Calculated properties

With PBEsol, we obtain for a neutral vacancy on the Ni sublattice (site 1 of 3) in hexagonal Ni7B3 [P6_3mc] (supercell size: 40 atoms, chemical potential limit: B-rich) an E_form of 1.49 eV.

With HSE06, we obtain for a neutral vacancy on the Ca sublattice in tetragonal MnCaAsH [P4/nmm] (32-atom supercell, referenced to the pure elements) (remark: doubtful: it includes the strain energy of another functional's geometry) an E_form of 4.36 eV.

With HSE06, we obtain for a neutral vacancy on the Te sublattice in hexagonal Sc4C2SbTe [P-6m2] (32-atom supercell, referenced to the pure elements) (remark: doubtful: it includes the strain energy of another functional's geometry) an E_form of 2.26 eV.

With r2SCAN+SOC, we obtain for a neutral vacancy on the Zn sublattice in rhombohedral ZnCu2IrSc4 [R-3m] (32-atom supercell, referenced to the pure elements) (remark: doubtful: it includes the strain energy of another functional's geometry) an E_form of 1.42 eV.